Calculated properties

InP, P antisite on the In site (P<sub>In</sub>), charge +2, Td symmetry
functional: RPBE at r²SCAN's lattice
remark: further local modes may be missing
average P–P bond length over 4 bonds to the defect P in a 64-site supercell with one k-point: 2.265 angstrom